Calculated properties

La8Ir5Ag (I-4)
functional: r2SCAN, harmonic
lowest optical phonon at Γ (negative if imaginary) by r2SCAN: 34 cm⁻¹
highest phonon at Γ without the LO shift by r2SCAN: 147 cm⁻¹
lowest phonon among the waves that double the cell (negative if imaginary) by r2SCAN: 26 cm⁻¹
most imaginary phonon (negative, or 0 if there is none) by r2SCAN: 0 cm⁻¹
top of the phonon spectrum by r2SCAN: 147 cm⁻¹
mean phonon frequency by r2SCAN: 81 cm⁻¹

monolayer α-In2Se3 (octahedral In down) on Mo(111)
functional: r2SCAN+rVV10 with HSE06 band edges
remark: the sheet didn't stay whole; this method failed a lab check: a barrier's change between two contacts, against spectra
electron barrier: 0.116 eV
hole barrier: 1.42 eV

KCaAl2F9(001) surface (C2221)
functional: DFT-r2SCAN
remark: perhaps lowered by a distortion
surface energy: 0.64 J/m²

BiFeO3(11-20)/SiGe(110) heterojunction
functional: r2SCAN+rVV10 with HSE06 band edges
valence offset (film less substrate): -2.70 eV
conduction offset (film less substrate): -0.327 eV

TiC(100) covered by Zr3AlN(021)
functional: r2SCAN+rVV10
work of separation: 3.46 J/m²
shortest distance across: 2.04 Å
contact potential: -0.541 eV

Pm-3m RuAl(100) on I-4 Cu2ZnGeTe4(001)
functional: r2SCAN+rVV10
shortest distance across: 2.41 Å
interface dipole: -0.631 eV

HfS2(0001) covered by Cs2PtCl6(111)
functional: r2SCAN+rVV10
work of separation: 0.256 J/m²
shortest distance across: 3.69 Å
interface dipole: -0.153 eV

Nb2GaC(0001) covered by Nb2AlC(0001)
functional: r2SCAN+rVV10
work of separation: 5.94 J/m²
shortest distance across: 3.07 Å
contact potential: 0.0274 eV

Si(111) covered by BaAgSb(0001), lattice match 2
functional: r2SCAN+rVV10
shortest distance across: 3.24 Å

R-3m NaInS2(10-11) on C2/c SrSiO3(100), fit 3
functional: r2SCAN+rVV10
work of separation: 0.703 J/m²
shortest distance across: 2.24 Å
interface dipole: 1.07 eV

La2MgNi16 (R3m)
functional: DFT-r2SCAN
density: 8.36 g/cm³
energy above competing phases: 30 meV/atom
cohesive energy: 4.57 eV/atom
states at Fermi level: 1.03 per eV per atom

Al0.5Sc0.5O1.29N0.14–4H-SiC interface
functional: DFT-r2SCAN
remark: a learned potential made the glass
insulator density: 3.25 g/cm³
insulator's optical permittivity: 3.54